Calculated properties

DFT-r2SCAN run on hexagonal titanium diboride (TiB2) (space group P6/mmm, no. 191), hydrogen hopping between interstitial positions, at the highest saddle for diffusion within the (001) plane, H next to 2 B and 2 Ti finished: shortest H-B distance = 1.33 Å, shortest H-Ti distance = 1.71 Å, distance of H from the nearest ideal B site = 1.24 Å, length of H's hop = 0.96 Å